{"compound": "SrSiO3", "space_group": "R-3m", "method": "HSE06+BSE", "589 nm refractive index with excitonic contributions included": 1.905, "expt.": "SrSiO3 (monoclinic): refractive index = 1.599 (at 589 nm, smaller of two listed indices)"}
{"compound": "indium aluminum nitride In2Al3N5", "space_group": "C2", "method": "hybrid DFT (HSE06)", "calculated largest Eg near the Fermi energy [eV]": 3.024, "calculated E_LUMO − E_HOMO [eV]": 3.024}
{"compound": "CsIBr2(10-10) surface", "space_group": "R-3m", "system": "3.7 Å thin film", "method": "DFT (r2SCAN)", "remark": "doubtful: a label or description may not fit the structure that was computed", "VBM depth below vacuum [eV]": 6.78}
{"compound": "Sn2Ge3STe4", "space_group": "Cm", "method": "DFT (PBEsol)", "median optical transition energy [eV]": 1.477, "harmonic average of the effective mass of holes over crystal directions [m0]": 0.267}
{"compound": "RhCu", "space_group": "I41/amd", "system": "(101) surface, 9.9 Å film", "method": "HSE12", "density of states within about 0.2 eV of the Fermi energy [states/eV per atom]": 0.477}
{"compound": "cadmium aluminum tin oxide CdAl2SnO6", "space_group": "R3", "system": "neutral cadmium-on-aluminum antisite (Cd_Al) (site 1 of 2), vs. pure elements, 40 atoms/cell", "method": "mBEEF", "remark": "doubtful: it includes the strain energy of another functional's geometry", "E_form [eV]": 8.07}
{"compound": "Sc6As2PSb3", "space_group": "C2/m", "method": "DFT (PBEsol)", "E_form [eV/atom]": -1.21}
{"compound": "Mg-Sc-Rh-Ag compound MgSc7Rh2Ag6", "space_group": "I4mm", "method": "DFT (r2SCAN)", "density of states within about 0.4 eV of the Fermi energy [states/eV per atom]": 0.718, "enthalpy of mixing ΔH_mix from the P4/mmm end members Sc4RhAg3 and Mg4RhAg3 [meV/atom]": 5.166}
{"compound": "Bi3InTe6", "space_group": "Cm", "system": "Zr substituting for Bi (site 3 of 3), 1 in 9", "method": "MACE-MPA-0+D3(BJ) (machine-learned potential)", "remark": "doubtful", "substitutional energy [eV]": -1.05}
{"compound": "chalcopyrite ZnGeAs2", "system": "tantalum-on-germanium substitution (Ta_Ge), x_Ta = 6.25%", "method": "hybrid DFT (HSE06)", "calculated largest Eg near the Fermi energy [eV]": 0.800, "calculated E_LUMO − E_HOMO [eV]": 0.800, "cell spin magnetic moment [μ_B]": 1, "maximum site-projected spin moment [μ_B]": 0.523, "expt.": "undoped ZnGeAs2 (chalcopyrite, I-42d): band gap = 1.15 eV (300 K)"}
{"compound": "RbLiH2BrCl3", "space_group": "P1", "method": "DFT (PBEsol)", "remark": "doubtful", "harmonic average of the effective mass of holes over crystal directions [m0]": 1.861}
{"compound": "Ir-Rh-Zn-Ga compound IrRhZnGa", "space_group": "F-43m", "system": "(1 1 0) slab, 8.5 Å thin film", "method": "DFT (r2SCAN)", "surface energy [J/m^2]": 1.96}
{"compound": "ilmenite-type ZnGeO3", "space_group": "R-3", "system": "cobalt-on-zinc substitution (Co_Zn), x_Co = 25%", "method": "hybrid DFT (HSE06)", "lattice parameter along the a axis [Å]": 4.961, "length of lattice vector c [Å]": 13.90, "average distance from the dopant site to its 3 nearest neighbors [Å]": 2.018, "relative variation of the volume per atom [%]": -0.079}
{"compound": "Fe-Pt-Pd-Ni compound Fe5Pt2Pd2Ni", "space_group": "P4mm", "system": "(1 1 0) slab, 3.7 Å thin film", "method": "hybrid DFT (HSE06)", "magnetization M [μ_B/atom]": 1.90}
{"compound": "RbBeCl3", "space_group": "C2/m", "method": "hybrid DFT (HSE06)", "calculated largest Eg near the Fermi energy [eV]": 6.875, "calculated E_LUMO − E_HOMO [eV]": 6.875}
{"compound": "Ba-Au-Zn-Ga compound BaAuZn2Ga", "space_group": "I4mm", "system": "hafnium-on-barium substitution (Hf_Ba), on 1 of 5 sublattice sites", "method": "MACE-MPA-0 (machine-learned potential)", "substitutional energy [eV]": 1.76}
{"compound": "Zr-Fe-Pd compound Zr2FePd", "space_group": "P4/mmm", "system": "(1 1 0) slab, 6.8 Å thin film", "method": "DFT (PBEsol)", "surface energy [J/m^2]": 1.70}
{"compound": "Pd-Au-Al compound Pd4Au3Al", "space_group": "I4/mmm", "system": "(1 0 0) slab, 10.2 Å thin film", "method": "BEEF-vdW", "work function Φ [eV]": 5.24}
{"compound": "orthorhombic CaGeO3 perovskite", "system": "arsenic-on-germanium substitution (As_Ge), on 1 of 8 sublattice sites", "method": "DFT (PBEsol)", "substitutional energy [eV]": 2.39}
{"compound": "AlGa7AsSb7", "space_group": "R3m", "system": "neutral aluminum-on-antimony antisite (Al_Sb) (site 7 of 7), 48 atoms per supercell", "method": "DFT (r2SCAN)", "remark": "doubtful: the moment doesn't fit the electron count, so bands are partly filled on this k-mesh", "cell spin magnetic moment [μ_B]": 0.715, "maximum site-projected spin moment [μ_B]": 0.061}
{"compound": "indium gallium selenide InGaSe2", "space_group": "Pmn21", "system": "lead-on-indium substitution (Pb_In), x_Pb = 25%", "method": "WC", "remark": "doubtful", "calculated E_LUMO − E_HOMO [eV]": 0.000}
{"compound": "scandium cobalt silicide Sc3Co2Si4", "space_group": "C2/m", "system": "(0 1 0) slab, 3.9 Å thin film", "method": "DFT (PBEsol)", "calculated band gap [eV]": 0.00}
{"compound": "titanium vanadium germanide TiVGe", "space_group": "P4/nmm", "system": "(1 0 1) slab, 9.5 Å thin film", "method": "r²SCAN+rVV10", "density of states within about 0.2 eV of the Fermi energy [states/eV per atom]": 0.877}
{"compound": "Co-Ga compound Co3Ga", "space_group": "I4/mmm", "method": "DFT (PBEsol)", "magnetization M [μ_B/atom]": 0.92}